anduoite (RuAs2) (+1% uniaxial deformation along [001]) was studied in PET-OMat-S+D3(BJ) (machine-learned potential), where its elastic strain energy equals 1.105 meV per atom and its uniaxial stress (+ tensile, − compressive) equals 2.046 GPa.